DFT results

[r2SCAN meta-GGA] TiRuO4 in Cmmm: lowest optical vibration at Γ in either order = -99 cm⁻¹
[r2SCAN+U] KNaMo2O4 in C2/m: lowest optical vibration at Γ in either order = 133 cm⁻¹, spin-phonon shift at Γ = 86 cm⁻¹
[r2SCAN+U] K2NiF5 in P4/mmm: lowest optical vibration at Γ in either order = 93 cm⁻¹, spin-phonon shift at Γ = 49 cm⁻¹